DFT results

ωB97X-D3(BJ) predicts that gaseous RuFCl2⁺ (triplet, cation of: dichlorofluororuthenium) (remark: a ground state's spin is unsure) has a Hirshfeld charge on the Ru atom of 0.79 e, a Hirshfeld charge on the F atom of -0.09 e, a Hirshfeld charge on each Cl atom of 0.15 e, a Hirshfeld spin population on the Ru atom of 1.53, a Hirshfeld spin population on the F atom of 0.12 and a Hirshfeld spin population on each Cl atom of 0.17.

ωB97X-D3(BJ) gives gaseous Ru(cod)⁺ (doublet, cation of: (1,5-cyclooctadiene)ruthenium) a Hirshfeld charge on the Ru atom of 0.64 e, a Hirshfeld charge on the 1,5-cyclooctadiene ligand of 0.36 e, a Hirshfeld spin population on the Ru atom of 0.99 and a Hirshfeld spin population on the 1,5-cyclooctadiene ligand of 0.01.

ωB97X-D3(BJ) predicts that gaseous RuCpCl(CO)⁺ (doublet, cation of: carbonylchloro(cyclopentadienyl)ruthenium) has a Hirshfeld charge on the Ru atom of 0.47 e, a Hirshfeld charge on the cyclopentadienyl ligand of 0.46 e, a Hirshfeld charge on the Cl atom of -0.11 e, a Hirshfeld charge on the carbonyl ligand of 0.18 e, a Hirshfeld spin population on the Ru atom of 0.71 and a Hirshfeld spin population on the cyclopentadienyl ligand of 0.03.

ωB97X-D3(BJ) gives gaseous Ru(acac)2(CO)2⁺ (doublet, cation of: bis(acetylacetonato)dicarbonylruthenium) a Hirshfeld charge on the Ru atom of 0.56 e, a Hirshfeld charge on each acetylacetonato ligand of 0.06 e, a Hirshfeld charge on each carbonyl ligand of 0.16 e, a Hirshfeld spin population on the Ru atom of 0.60, a Hirshfeld spin population on each acetylacetonato ligand of 0.20 and a Hirshfeld spin population on each carbonyl ligand of 0.01.

ωB97X-D3(BJ) predicts that gaseous Ru(allyl)I(CO)⁻ (doublet, anion of: (allyl)(carbonyl)iodoruthenium) has a Hirshfeld charge on the Ru atom of 0.20 e, a Hirshfeld charge on the allyl ligand of -0.41 e, a Hirshfeld charge on the I atom of -0.50 e, a Hirshfeld charge on the carbonyl ligand of -0.29 e, a Hirshfeld spin population on the Ru atom of 0.99 and a Hirshfeld spin population on the allyl ligand of 0.03.

ωB97X-D3(BJ) predicts that gaseous Ru(chd)(CO)2 (name: dicarbonyl(1,3-cyclohexadiene)ruthenium) has a Hirshfeld charge on the Ru atom of 0.30 e, a Hirshfeld charge on the 1,3-cyclohexadiene ligand of -0.12 e and a Hirshfeld charge on each carbonyl ligand of -0.09 e.

ωB97X-D3(BJ) predicts that gaseous RuOCl2 (name: dichlorooxoruthenium) (remark: a ground state's spin is unsure) has a Hirshfeld charge on the Ru atom of 0.56 e, a Hirshfeld charge on the O atom of -0.18 e and a Hirshfeld charge on each Cl atom of -0.19 e.

ωB97X-D3(BJ) gives gaseous RuCl(CO)⁺ (triplet, cation of: carbonylchlororuthenium) a Hirshfeld charge on the Ru atom of 0.82 e, a Hirshfeld charge on the Cl atom of 0.00 e, a Hirshfeld charge on the carbonyl ligand of 0.18 e, a Hirshfeld spin population on the Ru atom of 1.80, a Hirshfeld spin population on the Cl atom of 0.20 and a Hirshfeld spin population on the carbonyl ligand of -0.01.

ωB97X-D3(BJ) gives gaseous Ru(OMe)⁻ (quintet, anion of: methoxoruthenium) (remark: a ground state's spin is unsure) a Hirshfeld charge on the Ru atom of -0.49 e, a Hirshfeld charge on the methoxo ligand of -0.51 e, a Hirshfeld spin population on the Ru atom of 3.79 and a Hirshfeld spin population on the methoxo ligand of 0.21.

ωB97X-D3(BJ) gives gaseous RuI2(CO)4 (name: tetracarbonyldiiodoruthenium) a Hirshfeld charge on the Ru atom of 0.25 e, a Hirshfeld charge on each I atom of -0.22 e, a least positive Hirshfeld charge on one carbonyl ligand of 0.03 e and a most positive Hirshfeld charge on one carbonyl ligand of 0.06 e.